First-principles data

Task: estimate the LAK with a full core hole on r²SCAN geometries result for an O atom (neighbours Ga at 1.85 Å (which has 4 O), Ga at 1.88 Å (5 O), Ga at 1.93 Å (4 O); 2.61 Å from the defect) at an O vacancy (charge 0; the missing O was bonded to 2 Ga and 1 Zn; nearest metals Ga at 1.4 Å, Zn at 1.7 Å, Ga at 1.8 Å, Zn at 3.3 Å and Ga at 3.5 Å) in Ga-Zn-O in the amorphous phase (Ga:Zn at. ratio 2:1) (remark: such values missed their lab check; a learned potential made the glass).
Answer: O K-edge XAS onset shift vs. the same atom in the defect-free structure -0.68 eV and shift of the intensity-weighted mean energy of the O K-edge absorption vs. the same atom with the defect absent -0.08 eV

Q: What does rev-vdW-DF2 give for the dissociation of adsorbed IrF<sub>6</sub> into adsorbed IrF<sub>5</sub> and F on O-precovered Ir(211) (7.3 O atoms per nm²) (supercell area of 1.09 nm²) (remark: this method missed its lab check on clean surfaces' barriers; the layer rearranges into a higher form than its reference, and a lower one may exist; any barrier to entering the layer is left out)?
A: The energy of the activated complex relative to the reactant in the gas phase is -0.67 eV.

Task: estimate the CCSD(T)//ωB97X-D3(BJ) result for the gas-phase ion-pair formation e⁻ + MgCp(SiH3) → Mg(SiH3)⁺ + Cp⁻ + e⁻ (remark: not checked against measurements).
Answer: thermochemical onset at 0 K 8.39 eV

Task: estimate the ωB97M-V/C-PCM//B3LYP-D4 result for neutral hydrolysis of the Ti–N bond of TiF<sub>3</sub>-NH<sub>2</sub> (a model cluster for the oxidized titanium nitride surface) in water (neat H₂O, hydrolytic route, 3 added explicit H₂O) (remark: this method missed its lab check; includes the metal's uptake of water; the metal may hold too few waters).
Answer: Gibbs energy change ΔG for forming the prereaction complex from the separated reactants at 25 °C -112.3 kJ/mol, Gibbs free energy of activation for Ti–N bond cleavage at 25 °C relative to the separated reactants -63.5 kJ/mol and Gibbs free energy of the product complex relative to the separated reactants at 25 °C -108.3 kJ/mol

Task: estimate the hybrid DFT (HSE06) result for Ga on Si's site next to S on O's site in α-quartz SiO2 (P3221) (charge 0, spin 1/2, about C1 symmetry, nucleus: Ga with 3 O at 1.76 to 1.79 Å and 1 S at 2.34 Å, part of the defect, 2.34 Å from the atom with the most spin) (remark: the isotropic part lacks core polarization).
Answer: gallium-69 hyperfine parameter along the principal axis of weakest coupling -38.3 MHz, ⁶⁹Ga A-tensor eigenvalue of intermediate magnitude -39.0 MHz and gallium-69 hyperfine parameter along the principal axis of strongest coupling -44.4 MHz

Q: What does RPBE at r²SCAN's lattice give for O-site N neighboring Zr-site Al (N<sub>O</sub>–Al<sub>Zr</sub>) in monoclinic ZrO<sub>2</sub> (charge +2, at a 3-fold site of O, C1 symmetry, local vibrational mode: the only one) (remark: its lab check passed, but had no case like this)?
A: The vibrational frequency in the harmonic approximation is 956 cm^-1.

Task: estimate the r²SCAN with a full core hole result for an O atom (neighbours Ga at 1.89 Å (which has 4 O), Ga at 1.93 Å (4 O), Ga at 1.94 Å (4 O); 2.34 Å from the defect) at an O vacancy (charge 0; the missing O was bonded to 2 In and 2 Ga; nearest metals In at 2.0 Å, Ga at 2.0 Å, Ga at 2.4 Å, In at 2.9 Å and In at 3.4 Å) in In-Ga-O in the amorphous phase (In:Ga at. ratio 1:1) (broadening width 1 eV, energies corrected to reproduce the experimental peak in ZnO) (remark: such values missed their lab check; a learned potential made the glass).
Answer: oxygen K-edge XAS onset (0.25 Mb cross-section threshold) 532.48 eV, O K-edge absorption centroid position in the 528–548 eV window 538.44 eV, O K-edge NEXAFS peak position (1st of 3) 534.5 eV, energy of the 2nd of 3 maxima in the oxygen K-edge X-ray absorption spectrum 537.8 eV and hν at O K-edge XAS peak 3 of 3 542.1 eV

Task: estimate the r²SCAN-D4/SMD//B3LYP-D4 result for the splitting of the Si–O linkage of Si(NH<sub>2</sub>)(OH)<sub>2</sub>-OSiH<sub>3</sub> (a molecular model of silicon oxynitride) by the H<sub>2</sub>F<sub>3</sub>⁻ anion in aqueous media (with 3 extra explicit water molecules and 1 M etchant, via an associative route) (remark: this method missed its lab check).
Answer: Gibbs free energy of the third intermediate (adduct) relative to the separated reactants at 25 °C -34.2 kJ/mol, Gibbs free energy change at 25 °C on going from the separated reactants to transition state 4 (breaking of the Si-O bond) -14.1 kJ/mol and Gibbs free energy of the product complex relative to the separated reactants at 25 °C -51.2 kJ/mol

Q: What does rev-vdW-DF2 give for an ordered monolayer of the carboxylic acid C8H8O2 (R-COOH → RCOO* + ½ H2, R = benzyl) on unfunctionalized NiAl(110) (areal density 4.33 nm⁻², 2-molecule supercell)?
A: The avg. no. of bonds to substrate is 2 per molecule and the average distance from the adsorbate's O to the surface Al atoms it is bonded to is 1.90 Å.

Task: estimate the DD-PBE0 on HSE06 geometries result for Si-site Pd (Pd<sub>Si</sub>) in 4H-SiC (No. 186) (4H polytype, charge 0, spin 1, on the hexagonal site of Si, about Cs symmetry, nucleus: Si with 4 C at 1.85 to 1.90 Å, 3.11 Å from the atom with the most spin, mean of 2 alike) (remark: the ground state is unsure).
Answer: ∫(ρ↑ − ρ↓) dV over the atom's Voronoi cell 0.017 electrons

Task: estimate the TASK on r²SCAN+rVV10 geometries result for a slab of Pca2_1 Hf<sub>0.5</sub>Zr<sub>0.5</sub>O<sub>2</sub>(111) in contact on both sides with the (111) surface of short-circuited rhodium electrodes (6 cation planes thick, ordered alloy, fcc Rh strained to fit the film, abrupt single-domain model, polarization counted from cubic fluorite, with 1/2 F added for each outermost cation at its top interface) (remark: not checked against measurements; rough, as the potential in the film isn't linear; such voltages were far off in lab checks, mostly with the wrong sign).
Answer: V<sub>built</sub>-in (top-electrode minus bottom-electrode electron barrier, zero electric displacement) 0.05 V

Q: What does RPBE on rescaled rev-vdW-DF2 geometries give for an adatom of carbon on the (0001)-oriented titanium surface (C at its most stable site, 1.9 atoms/nm²) (remark: the same calculation in rev-vdW-DF2 missed its lab check on pure metals; magnetic, but relaxed without spin)?
A: The C adsorption energy relative to gas-phase CH<sub>4</sub> − 2 H<sub>2</sub> (negative = exothermic) is 0.81 eV.